First-principles data

Within PBEsol on HSE06 geometries, Lu on Hf's site next to Ta on Hf's site in monoclinic HfO2 (P21/c) (charge -1, spin 1/2, about C1 symmetry, nucleus: Hf with 7 O at 2.06 to 2.25 Å, 3.43 Å from the atom with the most spin) is found to have a Voronoi spin population of the atom of 0.020 electrons.
Within hybrid DFT (HSE06), a substitutional palladium impurity at the silicon site in zinc-blende SiGe (an ordered alloy, charge -1, spin 1/2, about C1 symmetry, nucleus: Ge with 3 Si at 2.36 to 2.40 Å and 1 Pd at 2.39 Å, 2.39 Å from the atom with the most spin) (remark: not the lowest state that a search found; the ground state is unsure; sensitive to the k-mesh) is found to have a Voronoi spin population of the atom of 0.094 electrons, a l = 0 projected spin population in the atom's PAW sphere of 0.009 electrons, a Np↑ − Np↓ in the atom's PAW sphere of 0.042 electrons and an integrated d spin density inside the atomic PAW sphere of 0.002 electrons.